Calculated properties

| Formula | Case | Functional | Remark | Bader charge of the Zn atom [e] | Total Bader charge of the ligands [e] | Outward displacement of the Zn atom [Å] | Length of the Zn atom's shortest bond to the surface [Å] | Number of the Zn atom's remaining bonds to the surface |
|---|---|---|---|---|---|---|---|---|
| clean w-ZnO(10-10) | top Zn atom (originally bonded to 3 O) carrying 2 tfac (the surface has 2 H on its O atoms; tfac = trifluoroacetylacetonate), cell area 1.34 nm² | r2SCAN+rVV10 | a state may be metastable; crowded by its periodic images | 1.38 | -1.55 | 0.49 | 1.96 | 3 |